1. Ge<sub>3</sub>Sb<sub>2</sub>Se<sub>2</sub>STe<sub>3</sub> in Cm: r2SCAN meta-GGA conduction-band effective mass 0.15 m₀
2. Cd<sub>2</sub>ZnCl<sub>6</sub> in C2/m: GLLB-SC conduction-band effective mass 0.44 m₀
3. CdMnCl<sub>4</sub> in C2/m, two-dimensional crystal, 2 ML: rev-vdW-DF2 (remark: doubtful) conduction-band effective mass 1.86 m₀
4. SrPbF<sub>4</sub> in R-3m: RPBE+D3 conduction-band effective mass 0.62 m₀
5. ScAlSb<sub>2</sub> in R3m: DFT (PBE) conduction-band effective mass 0.63 m₀
6. LaYO<sub>2</sub>H<sub>2</sub> in P4/nmm: DFT-LDA conduction-band effective mass 0.81 m₀
7. BN in P-6m2, two-dimensional crystal, 1 ML: DFT-LDA conduction-band effective mass 0.92 m₀
8. BiSbSTe2 in R3m: PBE+D3(BJ) conduction-band effective mass 0.18 m₀